Simulation summary

We ran DFT (r2SCAN) on the (12-1) face of Mg7HgCd16S24 in Pm and found that its γ_surf is 0.49 J m⁻².
We ran DFT (r2SCAN) on NdHf2F11 in Ibam and found that its modulus of rigidity is 51 GPa and its Young's modulus (Y) is 128 GPa.
We ran DFT (r2SCAN) on YMnIr in Imma and found that its E_f is -0.67 eV per atom.
We ran DFT-PBEsol on uranium(III) nitride (UN) in Fm-3m and found that its E_f is -1.34 eV per atom. When it is measured, the formation enthalpy is -72.4 kcal/mol (298 K, recommended value, calorimetry).
When the (010) face of Hf5Ge4 in Pnma is calculated with DFT (r2SCAN), the Ead of O using r²SCAN is -2.905 eV.
We ran DFT (r2SCAN) on La5Sn2O12 in C2/m and found that its modulus of rigidity is 50 GPa and its Young's modulus (Y) is 134 GPa.
When an In substitutional on Ge in GaGeO3 in P-31m is calculated with the study of a defect (r²SCAN, along one configuration coordinate), the full width at half maximum of the defect emission at 300 K is 0.65 eV and the defect electron-phonon coupling strength (Huang-Rhys S) is 14.4.
We ran hybrid DFT (HSE06) on Cd2Te3O9 in P21/c and found that its calculated electronic band gap is 3.56 eV.
We ran DFT (r2SCAN) on the (112) face of trinickel silicide (Ni3Si) in I-4 (NSP calculation) and found that its γ_surf is 2.18 J m⁻².
When ZnBiSb in C2/m is calculated with DFT (r2SCAN), the D_calc is 7.08 g/cm^3, the ΔE vs. competing phases is 203 meV/atom, the cohesive energy is 1.95 eV per atom and the density of states at the Fermi level is 0.11 per eV per atom.
When Sc5TaN6 in C2/m is calculated with DFT-PBEsol, the volume is 10.9 Å³ per atom.
We ran the study of doping limits (r²SCAN, against HSE06's band edges) on spinel ZnGa2O4 in Fd-3m and found that its upper limit of the Fermi level under n-type doping, measured down from the CBM is -0.41 eV and its Fermi-level limit for hole doping, measured upward from the top of the valence band is 2.04 eV.
When barium metatantalate (BaTa2O6) in P-31m is calculated with r²SCAN, of the electrons alone, at long wavelengths, the linear birefringence is 0.241 and the refraction index is 1.924.
We ran DFT (r2SCAN) on K2GeTe3O12 in R-3m and found that its E_f is -1.42 eV per atom.
When lacunar spinel AlMo4S8 in F-43m is calculated with DFT (r2SCAN), the E_f is -1.00 eV per atom.
When Sc2W3Si4 in Pnma is calculated with DFT (r2SCAN), the calculated electronic band gap is 0.00 eV.
We ran DFT (r2SCAN) on Zn2TeS in I-42d and found that its D_calc is 5.09 g/cm^3, its ΔE vs. competing phases is 39 meV/atom and its cohesive energy is 2.77 eV per atom.
We ran DFT (r2SCAN) on La2Ir7 in R-3m and found that its E_f is -0.50 eV per atom.
When SrAg3Sb2 in P-3m1 is calculated with DFT (r2SCAN), the magnetization M is 0.00 μ_B/atom.
We ran r²SCAN+rVV10 on the (0001) face of Pd6Al in R-3m and found that its γ_surf is 1.92 J m⁻².
We ran DFT (r2SCAN) on D024 TiNi3 and found that its calculated electronic band gap is 0.00 eV.
We ran DFT (r2SCAN) on the (221) face of Nb6GeSb in Pm-3 and found that its γ_surf is 2.03 J m⁻².
We ran r²SCAN+rVV10 on Li3La4Bi8 in P-4m2 and found that its D_calc is 8.58 g/cm^3, its ΔE vs. competing phases is 40 meV/atom, its cohesive energy is 3.67 eV per atom and its density of states at the Fermi level is 0.30 per eV per atom.
We ran DFT (r2SCAN) on AlTaO3 in C2/m and found that its E_f is -2.32 eV per atom.